| compound | symmetry | system | method | remark | formation energy E_f [eV] |
|---|---|---|---|---|---|
| ordered Cs0.25Rb0.75H | Pm-3m, No. 221 | neutral missing Rb atom (v_Rb), 32-site supercell, all Δμ = 0 relative to the elemental phases | PBE+D3(BJ) | doubtful: it includes the strain energy of another functional's geometry | 3.04 |
| Mo4SSe7 | Pm | neutral Mo interstitial, 24-atom cell, from the pure elements | r2SCAN+rVV10 | doubtful: it includes the strain energy of another functional's geometry | 2.95 |
| La2Pd2Cd | P4/mbm | neutral Pd interstitial, 30-atom cell, from the pure elements | DFT-PBEsol | - | 0.14 |
| rhombohedral GeSe | R3m, No. 160 | neutral missing Ge atom (v_Ge), 32-atom host supercell, Ge-rich regime | DFT (LDA) | - | 0.82 |
| ordered W0.5Mo0.5Al5 | P312, No. 149 | neutral missing Al atom (v_Al) (site 5 of 5), 36-site supercell, all Δμ = 0 relative to the elemental phases | PET-OMAD-S (machine-learned potential) | - | 1.62 |
| ordered Ge0.25Si0.75 | R3m, No. 160 | neutral Si-on-Ge antisite (Si_Ge) (site 1 of 2), 32-atom host supercell, Si-rich regime | PET-MAD-S 1.6 (machine-learned potential) | - | -0.01 |
| ordered WSe1.25Te0.75 | P1, No. 1 | neutral Se-on-W antisite (Se_W) (site 3 of 4), 24-site supercell, all Δμ = 0 relative to the elemental phases | DFT-r2SCAN | doubtful: it includes the strain energy of another functional's geometry | 3.44 |
| Zr3Ge3N8 | R3 | neutral N vacancy (next to 1 Ge and 2 Zr), 28-atom cell, from the pure elements | revTPSS | doubtful: it includes the strain energy of another functional's geometry | 2.26 |
| ordered TaAs0.5P0.5 | Imm2, No. 44 | neutral P-on-As antisite (P_As), 36-site supercell, all Δμ = 0 relative to the elemental phases | MACE-MPA-0 (machine-learned potential) | - | -0.71 |
| ordered Zr0.5Ti0.5HfCN | P4/mmm, No. 123 | neutral missing C atom (v_C), 32-site supercell, all Δμ = 0 relative to the elemental phases | DFT-PBEsol | - | 1.48 |
| AlZr2C MAX phase | P63/mmc, No. 194 | neutral interstitial Al (Al_i), 32-site supercell, all Δμ = 0 relative to the elemental phases | DFT (LDA) | - | -1.05 |
| Mg2SnSiN4 | I-4 | neutral Si-on-Sn antisite, 40-atom cell, from the pure elements | DFT-PBEsol | doubtful: it includes the strain energy of another functional's geometry | -2.54 |
| ScLuSi2O7 | C2, No. 5 | neutral interstitial Lu (Lu_i), 33-site supercell, all Δμ = 0 relative to the elemental phases | r2SCAN+rVV10 | doubtful: it includes the strain energy of another functional's geometry | 3.60 |
| AlIn2Sc3N6 | P3m1, No. 156 | neutral missing N atom (v_N) (site 4 of 6), 36-site supercell, all Δμ = 0 relative to the elemental phases | vdW-DF-cx | doubtful: it includes the strain energy of another functional's geometry | 4.59 |
| ordered Al0.25Ga0.75As0.25P0.75 | R3m, No. 160 | neutral missing Ga atom (v_Ga), 32-site supercell, all Δμ = 0 relative to the elemental phases | DFT-PBE | doubtful: it includes the strain energy of another functional's geometry | 3.84 |
| ZrWN2 | P-6m2 | neutral N vacancy (next to 3 W and 2 Zr), 32-atom cell, from the pure elements | DFT-PBEsol | - | 1.71 |
| B2Al3P4As | R3m, No. 160 | neutral B-on-Al antisite (B_Al) (site 3 of 3), 40-site supercell, all Δμ = 0 relative to the elemental phases | DFT-PBEsol | - | 0.58 |
| In2Al2AsSb3 | Pm | neutral Al-on-In antisite (site 4 of 4), 32-atom cell, from the pure elements | DFT-PBEsol | doubtful: it includes the strain energy of another functional's geometry | -0.23 |
| zincblende AlP | F-43m, No. 216 | neutral missing Al atom (v_Al), 54-atom host supercell, P-rich regime | DFT-PBEsol | doubtful | 3.83 |
| GaCuBaP2 | I-4m2, No. 119 | neutral missing Cu atom (v_Cu), 25-site supercell, all Δμ = 0 relative to the elemental phases | DFT-PBEsol | - | 0.56 |
| ordered MgSe0.4Te0.6 | C2/m, No. 12 | neutral missing Mg atom (v_Mg) (site 3 of 3), 40-site supercell, all Δμ = 0 relative to the elemental phases | MACE-MPA-0 (machine-learned potential) | - | 2.23 |
| cubic Cu3N | - | neutral missing N atom (v_N), 32-atom host supercell, N-rich regime | MACE-MPA-0+D3(BJ) (machine-learned potential) | - | 0.46 |
| Ru4GeSi3 | R3 | neutral Ru vacancy (next to 2 Ge, 6 Ru and 5 Si), 32-atom cell, from the pure elements | DFT-PBEsol | - | 1.35 |
| ThCr2Si2-type Co2LaP2 | I4/mmm, No. 139 | neutral missing P atom (v_P), 25-site supercell, all Δμ = 0 relative to the elemental phases | DFT-PBEsol | - | 3.35 |
| ordered InP0.5As0.5 | P-4m2, No. 115 | neutral missing As atom (v_As), 32-site supercell, all Δμ = 0 relative to the elemental phases | DFT-PBEsol | doubtful | 2.40 |
| WMo3Se8 | Pmm2 | neutral Se vacancy (site 1 of 4), 24-atom cell, from the pure elements | DFT (LDA) | doubtful: it includes the strain energy of another functional's geometry | 3.23 |
| ordered Y2Se0.5S0.5Te2 | Imm2, No. 44 | neutral Se-on-Te antisite (Se_Te) (5-fold site), 30-site supercell, all Δμ = 0 relative to the elemental phases | SevenNet-0 (machine-learned potential) | - | -0.41 |
| BiZnCaF | P4/nmm, No. 129 | neutral interstitial H (H_i), 32-site supercell, all Δμ = 0 relative to the elemental phases | DFT (LDA) | doubtful: it includes the strain energy of another functional's geometry | 0.23 |
| ordered Cd0.5Zn0.5O | Cm, No. 8 | neutral missing Zn atom (v_Zn), +3% biaxial strain in the (10-10) plane of the ordered structure, 36-atom supercell, referenced to the pure elements | DFT (LDA) | doubtful: it includes the strain energy of another functional's geometry | 5.56 |
| TiWN2 | Cm | neutral W-on-Ti antisite (site 2 of 2), 24-atom cell, from the pure elements | DFT-PBE | - | 2.52 |
| TaZrSi2 | R-3m, No. 166 | neutral interstitial H (H_i), 28-site supercell, all Δμ = 0 relative to the elemental phases | DFT-r2SCAN | - | 0.58 |
| Al3Ga2InN6 | Cm, No. 8 | neutral missing Al atom (v_Al) (site 2 of 3), 36-site supercell, all Δμ = 0 relative to the elemental phases | PET-OMat-S+D3(BJ) (machine-learned potential) | - | 9.46 |